ZnCo₂Cr in Fm3̄m, No. 225 | PET-OMat-S (machine-learned potential) | energy of formation: 0.08 eV per atom
CdBe₄S₅ in I4̄m2, No. 119 | DFT-r2SCAN | energy of formation: -1.10 eV per atom
Mg₂S₃O in P2₁, No. 4 | DFT-PBEsol | energy of formation: -1.16 eV per atom
GaB₂Sb₃ in Imm2, No. 44 | rVV10 | energy of formation: 0.33 eV per atom
MgLaCu2Ge2 in P-3m1 | SCAN (remark: doubtful: it includes the strain energy of another functional's geometry) | energy of formation: -0.57 eV per atom
TiBa₂S₂Te₂ in I4/mmm, No. 139 | DFT-HSE06 (remark: doubtful: it includes the strain energy of another functional's geometry) | energy of formation: -1.77 eV per atom
ordered ZnS₀.₆Se₀.₂Te₀.₂ in R3m, No. 160 | DFT (LDA) (remark: doubtful: it includes the strain energy of another functional's geometry) | energy of formation: -0.68 eV per atom
WTiS₂Te₂ in P3m1, No. 156 | optB88-vdW | energy of formation: -0.71 eV per atom
ordered In₀.₂₅Ga₀.₇₅Te₀.₅Se₀.₅ in R3m, No. 160 | SCAN+rVV10 (remark: doubtful: it includes the strain energy of another functional's geometry) | energy of formation: -0.42 eV per atom
ZnHgMgSe₃ in P3m1, No. 156 | BLYP | energy of formation: -0.85 eV per atom
ordered Ba₀.₅Sr₀.₅La₂CdO₅ in I422, No. 97 | SevenNet-l3i5+D3(BJ) (machine-learned potential) | energy of formation: -2.74 eV per atom
Ni6InSb in P-6m2 | PET-OMat-S (machine-learned potential) | energy of formation: -0.11 eV per atom